CCSD(T)//ωB97X-D3(BJ) gives the reaction SiH₂(NH₂)(g) + e⁻ → SiH(NH₂)⁻(g) + H(g) (remark: not checked against measurements) a thermochemical threshold energy at 0 K of 2.22 eV.
B2GP-PLYP-D3(BJ)//ωB97X-D3(BJ) gives the gas-phase ion-pair formation e⁻ + In(NMe2) → In⁺ + NMe2⁻ + e⁻ (remark: not checked against measurements) a thermochemical threshold energy at 0 K of 7.83 eV.